Compound & Symmetry & System & Functional & Remark & Result \\
\hline
tetragonal iron cobalt germanide Fe2CoGe & P4/mmm & neutral Vac_{Fe}, 32 atoms per supercell & PBEsol & - & density of states within about 0.4 eV of the Fermi energy 0.969 states/eV per atom; near-EF spin polarization -49.91 %; net spin magnetization integrated over the cell 39.11 Bohr magnetons; maximum atom-resolved spin moment 2.320 Bohr magnetons \\
orthorhombic Ta-W-Mo compound Ta6WMo5 & Immm & (001) face, 6.8 Å thick & HSE06 & - & computed Eg 0.00 eV \\
MoRh8 & I4/mmm & - & optB88-vdW & - & density of states within about 0.4 eV of the Fermi energy 1.041 states/eV per atom \\
RhTeS2 & R-3m & - & HSE06 & - & computed Eg 0.00 eV \\
alpha2-trititanium aluminide & - & Y_{Ti}, 1-in-18 replacement & r²SCAN+SOC & - & ΔE_sub 1.40 eV \\
cubic Ti-Mo compound TiMo3 & Fm-3m & (110) face, 6.6 Å thick & PET-OMAD-S (machine-learned potential) & - & surface energy γ 2.78 J/m² \\
orthorhombic Cd2Mg2Cs4SbAs3 & Fmm2 & - & PBEsol & - & K0 20 GPa \\
monoclinic platinum gallium silicide Pt2GaSi & P21/m & neutral Ga_{Si}, 32 atoms per supercell & r2SCAN & - & average outward relaxation of the first-neighbor shell around the defect 0.074 Å; maximum atomic displacement in the host lattice 0.115 Å \\
rhombohedral Al6GaN3P4 & R3m & neutral Ga_{Al} (site 5 of 6), supercell size: 42 atoms, reference: pure elements & PBEsol & doubtful: the cell isn't fully relaxed & formation enthalpy 0.33 eV \\
majindeite (Mo3Mg2O8) & - & Ga_{Mg} (6-fold site), 1-in-4 replacement & optB88-vdW & doubtful: it includes the strain energy of another functional's geometry & ΔE_sub 2.69 eV \\
monoclinic yttrium scandium aluminum nitride Y3Sc2AlN6 & C2/m & - & SG4 & doubtful: it includes the strain energy of another functional's geometry & ΔEf -1.61 eV atom⁻¹ \\
trigonal Sc-Rh-Pd-Ga compound Sc3Rh2PdGa3 & P31m & - & SCAN & - & density of states within about 0.4 eV of the Fermi energy 0.641 states/eV per atom \\